Simulation summary

## SrCu3Zn2 [Cmcm]
DFT-r2SCAN results
hyperbolic bandwidth: 0.00 eV
mean ε2 over 800–2500 nm (interband only, no Drude term): 46